spinel CdAl2Se4 / DFT (PBE) / calculated density: 4.861 g/cm³ / average nearest-neighbor distance: 2.603 angstrom / unit-cell parameter a: 10.96 angstrom / mean bond length between the Cd site and its 4 nearest neighbours: 2.639 angstrom; vs measured: density = 5.13 g/cm³ (spinel, calculated from X-ray cell; phase made at 4.5 GPa and 400 C), a = 10.77 Å (spinel, high-pressure phase, made at 4.5 GPa and 400 C)
In3GaAlSb5 (R3m) / DFT (r2SCAN) / calculated density: 5.320 g/cm³ / average nearest-neighbor distance: 2.734 angstrom / unit-cell parameter a: 4.524 angstrom / cell length c: 55.47 angstrom / mean bond length between the Sb site and its 4 nearest neighbours: 2.773 angstrom
double perovskite Cs2InBiBr6 / DFT (PBEsol) / calculated density: 4.487 g/cm³ / average nearest-neighbor distance: 3.116 angstrom / unit-cell parameter a: 11.65 angstrom / mean bond length between the Bi site and its 6 nearest neighbours: 2.850 angstrom
Pb1 S2 Zn1 (No. 187) / rev-vdW-DF2 / calculated density: 5.035 g/cm³ / average nearest-neighbor distance: 2.479 angstrom / unit-cell parameter a: 3.888 angstrom / cell length c: 16.96 angstrom / mean bond length between the Zn site and its 3 nearest neighbours: 2.266 angstrom
O5 Sb1 Ta1 (No. 107) / DFT (PBE) / calculated density: 4.829 g/cm³ / average nearest-neighbor distance: 1.909 angstrom / unit-cell parameter a: 5.323 angstrom / cell length c: 9.291 angstrom / mean bond length between the Sb site and its 5 nearest neighbours: 1.932 angstrom
Cr1 Nb1 S4 (No. 65), AFM, alternating (010) planes / DFT (PBEsol) / calculated density: 4.135 g/cm³ / average nearest-neighbor distance: 2.326 angstrom
Bi1 Ga2 Sb1 (No. 99) / PBE+D3(BJ) / calculated density: 7.859 g/cm³ / average nearest-neighbor distance: 2.874 angstrom / unit-cell parameter a: 4.617 angstrom / cell length c: 4.660 angstrom / mean bond length between the Ga site and its 12 nearest neighbours: 3.293 angstrom
Ca1 La2 Se4 (No. 122) / DFT (r2SCAN) / calculated density: 5.658 g/cm³ / average nearest-neighbor distance: 3.003 angstrom / unit-cell parameter a: 9.034 angstrom / cell length c: 9.118 angstrom / mean bond length between the Se site and its 9 nearest neighbours: 3.257 angstrom
Mg1 Te1 (No. 186) / DFT (PBEsol) / calculated density: 3.784 g/cm³ / average nearest-neighbor distance: 2.786 angstrom / unit-cell parameter a: 4.555 angstrom / cell length c: 14.84 angstrom / mean bond length between the Mg site and its 4 nearest neighbours: 2.787 angstrom; vs measured: Mg1 Te1 (phase not stated): density = 3.86 g/cm³
H4 Sn1 (No. 50) / PBE+D3(BJ) / calculated density: 2.559 g/cm³ / average nearest-neighbor distance: 1.720 angstrom / average distance from the H site to the atoms in its nearest-neighbour shell: 2.080 angstrom
Al9 Eu1 Pd1 Rh1 (No. 187) / DFT (PBEsol) / calculated density: 4.555 g/cm³ / average nearest-neighbor distance: 2.580 angstrom / unit-cell parameter a: 8.092 angstrom / cell length c: 3.884 angstrom / mean bond length between the Rh site and its 3 nearest neighbours: 2.325 angstrom
BiAs6 (C2/m) / DFT (PBEsol) / calculated density: 7.306 g/cm³ / average nearest-neighbor distance: 2.713 angstrom / unit-cell parameter a: 11.78 angstrom / unit-cell parameter b: 3.908 angstrom / cell length c: 8.393 angstrom / β (conventional cell): 129.2 °